DFT results

Q: What does HSE06 give for NaH2N (No. 8)?
A: The theoretical band gap is 3.3 eV.

Q: What does PBEsol give for CuAuLu2Ge2 (No. 156) (on the lattice of Y2AuCuGe2)?
A: The theoretical band gap is 0.0 eV.

Q: What does r2SCAN+rVV10+SOC give for Ca4Cl3FAt4 (I-42m)?
A: The volume is 30 Å³ per atom.

Q: What does PBEsol give for Y3Zn2Ga (P4/mmm)?
A: The resistivity at 300 K is 56 μΩ cm.

Task: estimate the PBEsol result for CuLi2 (No. 123).
Answer: lowest optical phonon at the zone centre (negative if imaginary) 62.35 cm⁻¹

Task: estimate the rev-vdW-DF2 result for AsN (Cm).
Answer: lattice constant a 6.234 Å, lattice constant b 3.592 Å, density 3.075 g/cm³, mean distance to the nearest neighbour 1.800 Å and β of the conventional cell 109.4 °

Q: What does r²SCAN give for Cu2LiSbS4 (No. 82)?
A: The energy of formation is -0.5 eV per atom.

Task: estimate the r²SCAN result for SnInSb (No. 156) (+0.75% uniaxial strain along [0001]).
Answer: density of states within about 0.2 eV of the Fermi level 0.368 states/eV per atom and mean Fermi velocity 8.925 10⁵ m/s

Task: estimate the SevenNet-0 (machine-learned potential) result for PtIn6 (P4/mmm).
Answer: elastic constant C11 60.39 GPa, elastic constant C12 45.29 GPa, elastic constant C13 45.31 GPa, elastic constant C33 60.90 GPa and elastic constant C44 -2.05 GPa

Q: What does PBEsol give for Eu3Sn2Se2Te3 (R3m)?
A: The lowest optical phonon at the zone centre (negative if imaginary) is 34.83 cm⁻¹.

Q: What does HSE06 give for Al2CuCo3 (No. 99) (-1.5% biaxial strain in the (001) plane)?
A: The theoretical band gap is 0.0 eV.

Task: estimate the r2SCAN+D3(BJ)-ATM result for TiLi2N2 (No. 164) (+2.4% uniaxial strain along [1-100]) (remark: without LO-TO splitting).
Answer: top optical phonon 693 cm⁻¹